Calculated properties

- hydroxylated (-111) face of monoclinic-phase HfO2 bearing 2.3 terminal and 2.3 bridging OH groups per square nanometer, Hf atom (bonded to 4 Br, and to 2 O of the surface) of intact adsorbed HfBr4, surface coverage 0.76 nm⁻²: PBEsol ΔSCF on r²SCAN+rVV10 geometries (remark: not checked against measurements; at best metastable, as a reacted form is lower; a bond of the surface opens; less sure for a transition metal in a compound) hafnium 4f7/2 core-electron binding energy shift (ΔCEBE) from Hf bonded to 4 Br in gaseous HfBr4 -1.80 eV
- α-cristobalite SiO2(101) with 4.9 single silanols per nm², Hf atom (in C13H17HfO; bonded to O and 10 C, and to O of the surface) of the adsorbed product of the step O-H* + Hf(MeCp)2Me(OMe) → O-Hf(MeCp)2(OMe)* + CH4, coverage 0.61 per nm²: HSE06 ΔSCF on r²SCAN+rVV10 geometries (remark: not checked against measurements; the product may have lower forms; less sure for a transition metal in a compound) core-level Hf 4f7/2 binding-energy shift (relative to Hf bonded to O and 11 C in gaseous Hf(MeCp)2Me(OMe)) 1.09 eV